barium hexafluorozirconate (BaZrF6) (space group Cmme), native Zr interstitial
functional: r2SCAN with HSE06 band edges
remark: further charges may be stable
(+1/0) level relative to the valence band maximum: 7.50 eV
(+1/0) level's depth below the conduction band minimum: 1.22 eV